{"compound": "SnC₃O₈", "space_group": "C2", "method": "r2SCAN", "energy of formation [eV/atom]": -1.10}
{"compound": "SnAuNi₂", "space_group": "P4/mmm", "method": "PET-OMat-S (machine-learned potential)", "energy of formation [eV/atom]": -0.11}
{"compound": "Zn₃Cd₂Mg₃O₈", "space_group": "P3m1", "method": "MACE-MPA-0 (machine-learned potential)", "energy of formation [eV/atom]": -1.88}
{"compound": "ZrHfSr₂O₆", "space_group": "P4/mmm", "method": "PBEsol", "energy of formation [eV/atom]": -3.42}
{"compound": "NiPd₅Si₃", "space_group": "Amm2", "method": "rSCAN", "remark": "doubtful: it includes the strain energy of another functional's geometry", "energy of formation [eV/atom]": -0.60}
{"compound": "Sn₂In₂Ag", "space_group": "I4mm", "method": "PBE+D3(BJ)", "energy of formation [eV/atom]": 0.02}
{"compound": "ZnGeO2", "space_group": "P4/nmm", "method": "LDA", "energy of formation [eV/atom]": -1.28}
{"compound": "SnZnN₂", "space_group": "R3m", "method": "PET-OMAD-S (machine-learned potential)", "energy of formation [eV/atom]": 0.02}